DFT results

r2SCAN predicts that Mg2RhPt intermetallic in P4/mmm, #123 has a R at λ = 450 nm of 57 %, a R at λ = 550 nm of 68 %, a R at λ = 633 nm of 69 % and a R at λ = 650 nm of 68 %.

r2SCAN gives Y4MgPd5 intermetallic in P4/mmm, #123 (remark: metallic, and in good metals electrons carry most of the heat) a bulk modulus divided by modulus of rigidity of 2.63, a longitudinal wave velocity of 4.43 km/s, a transverse wave speed c_T of 2.23 km/s, an average speed of sound of 2.50 km/s, a Θ_D of 272 K and a minimum lattice thermal conductivity of 0.66 W/(m K).

r2SCAN+rVV10 gives KTlPaI6 (potassium thallium protactinium iodide) in P-31c, #163 an average volume per atom of 47.3 Å³/atom.

r2SCAN gives K4CuV5O15Cl in P4, #75 a bulk modulus divided by modulus of rigidity of 1.92, a longitudinal wave velocity of 4.96 km/s, a transverse wave speed c_T of 2.75 km/s, an average speed of sound of 3.06 km/s, a Θ_D of 359 K and a minimum lattice thermal conductivity of 0.90 W/(m K).